First-principles data

C15H16N4O4 (C222_1, No. 20)
functional: r2SCAN+rVV10
N 2p orbital occupancy per atom: 3.3
centroid of the occupied N 2p PDOS (E_VBM = 0): -5.82 eV

K2BaI4 (C2/m, No. 12)
functional: r2SCAN+rVV10
K 3p orbital occupancy per atom: 6.0
centroid of the occupied K 3p PDOS (E_VBM = 0): -12.56 eV
Ba 5p orbital occupancy per atom: 6.0
centroid of the occupied Ba 5p PDOS (E_VBM = 0): -12.12 eV
I 5p orbital occupancy per atom: 5.8
centroid of the occupied I 5p PDOS (E_VBM = 0): -0.84 eV

MnCo2Al3 (P4/mmm, No. 123)
functional: r2SCAN
Mn 3d orbital occupancy per atom: 5.9
barycentre of the filled part of the Mn 3d band referenced to the Fermi energy: -2.40 eV
Co 3d orbital occupancy per atom: 8.1
barycentre of the filled part of the Co 3d band referenced to the Fermi energy: -1.98 eV
Al 3p orbital occupancy per atom: 2.4
barycentre of the filled part of the Al 3p band referenced to the Fermi energy: -4.22 eV

CsLiCd2Cl6 (C2/c, No. 15)
functional: r2SCAN+rVV10
Cs 5p orbital occupancy per atom: 6.0
centroid of the occupied Cs 5p PDOS (E_VBM = 0): -5.67 eV
Cd 4d orbital occupancy per atom: 10
centroid of the occupied Cd 4d PDOS (E_VBM = 0): -6.62 eV
Cl 3p orbital occupancy per atom: 5.7
centroid of the occupied Cl 3p PDOS (E_VBM = 0): -1.14 eV

Cs2Cu2HgCl6 (C2/m, No. 12)
functional: r2SCAN+rVV10
Cl 3p orbital occupancy per atom: 5.6
centroid of the occupied Cl 3p PDOS (E_VBM = 0): -3.43 eV

RbCr2PaO8 (C2/m, No. 12)
functional: r2SCAN
Pa 5f orbital occupancy per atom: 1.5
centroid of the occupied Pa 5f PDOS (E_VBM = 0): -4.09 eV
O 2p orbital occupancy per atom: 4.7
centroid of the occupied O 2p PDOS (E_VBM = 0): -4.27 eV

Rb2XeF8 (Imm2, No. 44)
functional: r2SCAN
Rb 4p orbital occupancy per atom: 6.0
centroid of the occupied Rb 4p PDOS (E_VBM = 0): -7.13 eV
Xe 5p orbital occupancy per atom: 2.2
centroid of the occupied Xe 5p PDOS (E_VBM = 0): -6.78 eV
F 2p orbital occupancy per atom: 5.5
centroid of the occupied F 2p PDOS (E_VBM = 0): -1.99 eV

Pd3Se2 (C2/c, No. 15)
functional: r2SCAN
Pd 4d orbital occupancy per atom: 9.2
barycentre of the filled part of the Pd 4d band referenced to the Fermi energy: -3.08 eV
Se 4p orbital occupancy per atom: 4.3
barycentre of the filled part of the Se 4p band referenced to the Fermi energy: -4.71 eV

LaZnGeF (P4/nmm, No. 129)
functional: r2SCAN
La 5d orbital occupancy per atom: 1.7
barycentre of the filled part of the La 5d band referenced to the Fermi energy: -4.12 eV
La 4f orbital occupancy per atom: 0.2
barycentre of the filled part of the La 4f band referenced to the Fermi energy: -2.84 eV
Zn 3d orbital occupancy per atom: 9.9
barycentre of the filled part of the Zn 3d band referenced to the Fermi energy: -7.85 eV

Na3Y2PaSe6 (C2/m, No. 12)
functional: r2SCAN+rVV10
Y 4d orbital occupancy per atom: 1.8
Pa 6d orbital occupancy per atom: 2.4
Pa 5f orbital occupancy per atom: 1.9
barycentre of the filled part of the Pa 5f band referenced to the Fermi energy: -1.35 eV
Se 4p orbital occupancy per atom: 4.8
barycentre of the filled part of the Se 4p band referenced to the Fermi energy: -4.12 eV

La2YGa2 (P4/mbm, No. 127)
functional: r2SCAN
Ga 4s orbital occupancy per atom: 1.2
barycentre of the filled part of the Ga 4s band referenced to the Fermi energy: -5.67 eV
Ga 4p orbital occupancy per atom: 2.3
barycentre of the filled part of the Ga 4p band referenced to the Fermi energy: -1.17 eV

Pd6CuSb2 (C2/m, No. 12)
functional: r2SCAN
Sb 5p orbital occupancy per atom: 3.3
barycentre of the filled part of the Sb 5p band referenced to the Fermi energy: -4.67 eV

SrY4S5 (C2/m)
functional: r2SCAN
Y 4d orbital occupancy per atom: 2.2
S 3p orbital occupancy per atom: 4.8
barycentre of the filled part of the S 3p band referenced to the Fermi energy: -5.32 eV

Am5Ru2O12 (C2/m, No. 12)
functional: r2SCAN
Am 6d orbital occupancy per atom: 1.2
barycentre of the filled part of the Am 6d band referenced to the Fermi energy: -4.58 eV
Am 5f orbital occupancy per atom: 6.1
barycentre of the filled part of the Am 5f band referenced to the Fermi energy: -1.02 eV
Ru 4d orbital occupancy per atom: 6.0
barycentre of the filled part of the Ru 4d band referenced to the Fermi energy: -3.88 eV

Mg2Au6Al (P42/mnm)
functional: r2SCAN
Au 5d orbital occupancy per atom: 9.8
barycentre of the filled part of the Au 5d band referenced to the Fermi energy: -5.00 eV
Al 3p orbital occupancy per atom: 2.8
barycentre of the filled part of the Al 3p band referenced to the Fermi energy: -4.47 eV

Sc2PdZn (P4/mmm, No. 123)
functional: r2SCAN
Sc 3d orbital occupancy per atom: 1.9
barycentre of the filled part of the Sc 3d band referenced to the Fermi energy: -1.92 eV
Pd 4d orbital occupancy per atom: 9.3
barycentre of the filled part of the Pd 4d band referenced to the Fermi energy: -3.65 eV
Zn 3d orbital occupancy per atom: 9.9
barycentre of the filled part of the Zn 3d band referenced to the Fermi energy: -7.26 eV

Sc4Pt2ZnGa (R-3m)
functional: r2SCAN
Ga 4s orbital occupancy per atom: 1.3
barycentre of the filled part of the Ga 4s band referenced to the Fermi energy: -6.71 eV
Ga 4p orbital occupancy per atom: 2.7
barycentre of the filled part of the Ga 4p band referenced to the Fermi energy: -2.61 eV

BaAgRhF6 (P312)
functional: r2SCAN
F 2p orbital occupancy per atom: 5.7
centroid of the occupied F 2p PDOS (E_VBM = 0): -4.31 eV

La2YMnS5 (Cmc2_1, No. 36)
functional: r2SCAN
La 5d orbital occupancy per atom: 1.8
La 4f orbital occupancy per atom: 0.2
barycentre of the filled part of the La 4f band referenced to the Fermi energy: -3.28 eV
Y 4d orbital occupancy per atom: 1.9
Mn 3d orbital occupancy per atom: 5.4
barycentre of the filled part of the Mn 3d band referenced to the Fermi energy: -4.21 eV

La3AgAl3Sn2 (P-62m)
functional: r2SCAN
La 5d orbital occupancy per atom: 2.2
barycentre of the filled part of the La 5d band referenced to the Fermi energy: -2.11 eV
La 4f orbital occupancy per atom: 0.1
barycentre of the filled part of the La 4f band referenced to the Fermi energy: -1.55 eV
Ag 4d orbital occupancy per atom: 9.7
barycentre of the filled part of the Ag 4d band referenced to the Fermi energy: -5.64 eV

Tl2Hg2PaI6 (C2/m)
functional: r2SCAN+rVV10
Tl 6s orbital occupancy per atom: 2.0
centroid of the occupied Tl 6s PDOS (E_VBM = 0): -5.27 eV
Tl 6p orbital occupancy per atom: 0.9
Hg 5d orbital occupancy per atom: 10
centroid of the occupied Hg 5d PDOS (E_VBM = 0): -5.35 eV
Pa 6d orbital occupancy per atom: 2.4

LuP3O9 (Cc, No. 9)
functional: r2SCAN
Lu 5d orbital occupancy per atom: 1.1
centroid of the occupied Lu 5d PDOS (E_VBM = 0): -3.42 eV
Lu 4f orbital occupancy per atom: 14
centroid of the occupied Lu 4f PDOS (E_VBM = 0): -1.11 eV
P 3p orbital occupancy per atom: 1.1
centroid of the occupied P 3p PDOS (E_VBM = 0): -5.70 eV

Ba4Ag2In (R-3m, No. 166)
functional: r2SCAN
In 5p orbital occupancy per atom: 3.3
barycentre of the filled part of the In 5p band referenced to the Fermi energy: -0.75 eV

Li3Mg5GeBi3 (R3m)
functional: r2SCAN+rVV10
Bi 6p orbital occupancy per atom: 5.0
centroid of the occupied Bi 6p PDOS (E_VBM = 0): -2.12 eV

HgCrIrO6 (C2)
functional: r2SCAN
O 2p orbital occupancy per atom: 4.8
barycentre of the filled part of the O 2p band referenced to the Fermi energy: -3.93 eV

Gd6RuCl10 (P-1, No. 2)
functional: r2SCAN+rVV10
Cl 3p orbital occupancy per atom: 5.4
centroid of the occupied Cl 3p PDOS (E_VBM = 0): -6.03 eV

NdAsS (Pnma, No. 62)
functional: r2SCAN
Nd 5d orbital occupancy per atom: 1.9
As 4s orbital occupancy per atom: 1.7
barycentre of the filled part of the As 4s band referenced to the Fermi energy: -10.68 eV
As 4p orbital occupancy per atom: 3.4
barycentre of the filled part of the As 4p band referenced to the Fermi energy: -2.95 eV
S 3p orbital occupancy per atom: 4.7

Na3Cd2SbS6 (C2/m, No. 12)
functional: r2SCAN
Cd 4d orbital occupancy per atom: 10
centroid of the occupied Cd 4d PDOS (E_VBM = 0): -7.45 eV
Sb 5s orbital occupancy per atom: 1.4
centroid of the occupied Sb 5s PDOS (E_VBM = 0): -10.15 eV
Sb 5p orbital occupancy per atom: 2.4
S 3p orbital occupancy per atom: 5.0

Pd6AlSe2 (I4mm, No. 107)
functional: r2SCAN
Pd 4d orbital occupancy per atom: 9.2
barycentre of the filled part of the Pd 4d band referenced to the Fermi energy: -2.96 eV
Al 3p orbital occupancy per atom: 2.0
barycentre of the filled part of the Al 3p band referenced to the Fermi energy: -4.02 eV
Se 4p orbital occupancy per atom: 4.3
barycentre of the filled part of the Se 4p band referenced to the Fermi energy: -4.34 eV

Zr6WRh5 (Immm)
functional: r2SCAN
Zr 4d orbital occupancy per atom: 2.9
barycentre of the filled part of the Zr 4d band referenced to the Fermi energy: -2.84 eV
W 5d orbital occupancy per atom: 5.2
barycentre of the filled part of the W 5d band referenced to the Fermi energy: -1.82 eV
Rh 4d orbital occupancy per atom: 8.3
barycentre of the filled part of the Rh 4d band referenced to the Fermi energy: -3.21 eV

Y3Pt2AuZn3 (P-62m, No. 189)
functional: r2SCAN
Zn 3d orbital occupancy per atom: 10
barycentre of the filled part of the Zn 3d band referenced to the Fermi energy: -7.36 eV

NiPtP (P2_1/m, No. 11)
functional: r2SCAN
Ni 3d orbital occupancy per atom: 8.8
barycentre of the filled part of the Ni 3d band referenced to the Fermi energy: -2.47 eV
Pt 5d orbital occupancy per atom: 8.8
barycentre of the filled part of the Pt 5d band referenced to the Fermi energy: -3.98 eV
P 3p orbital occupancy per atom: 3.6
barycentre of the filled part of the P 3p band referenced to the Fermi energy: -5.85 eV